Formula & Case & Functional & Remark & Result \\
\hline
amorphous ternary oxide containing indium and zinc in a mole ratio of 1 to 5 & O atom (bonded to 1 In and 3 Zn; 3.06 Å from the defect) at interstitial H (charge -1; as a hydroxyl; nearest metals Zn at 2.4 Å, Zn at 2.4 Å, Zn at 2.6 Å, Zn at 2.8 Å and Zn at 2.9 Å) & LAK on r²SCAN geometries & such values missed their lab check; a learned potential made the glass; it may ionize in a larger cell; metals trap two of the electrons, and in HSE06 such forms are almost never as stable as charge +1; includes a lasting rearrangement of the glass & C_Q(¹⁷O) 1.39 MHz \\
amorphous mixed oxide of indium, gallium and zinc in the atomic proportions 10:1:1 & In atom (bonded to 5 O at 2.06 to 2.18 Å), defect-free, quenched sample 1 & HSE06 on r²SCAN geometries & such values missed their lab check, which had only other elements; a learned potential made the glass & ¹¹⁵In quadrupolar coupling constant C_Q 218 MHz \\
surface step Al(CH$_3$)$_3$Cl* + Ir(CO)$_3$* → Ir(CH$_3$)(CO)$_3$* + Al(CH$_3$)$_2$Cl* on the Al/Ir-terminated (110) face of IrAl & - & harmonic transition-state theory on RPBE//rev-vdW-DF2 & only an estimate, as no saddle converged & 200 °C forward rate constant per site at unit coverages, log10(k/s⁻¹) -3.5; 300 °C forward rate constant per site at unit coverages, log10(k/s⁻¹) -0.9; 400 °C forward rate constant per site at unit coverages, log10(k/s⁻¹) 0.9; log10 of the reverse rate constant in s⁻¹ at 300 °C, per site at unit coverages -8.8 \\
hydroxylated monoclinic HfO2(-111), with 2.3 terminal OH and 2.3 bridging OH per nm² & surface Hf atom (bonded to 6 O, and to F of the adsorbate; 1.5 Å below the adsorbate-free surface's top heavy atom; one of 2 alike) beside reacted F2 (split into 2 × F (on Hf)), coverage 0.76 per nm² & r²SCAN ΔSCF on r²SCAN+rVV10 geometries & its lab check passed, but had no case like this; its calibration, in a metal, may not carry over; other products may be lower; less sure for a transition metal in a compound & Hf 4f7/2 binding energy (referenced to the vacuum level of the adsorbate-free surface, calibrated to one measured line) 21.43 eV \\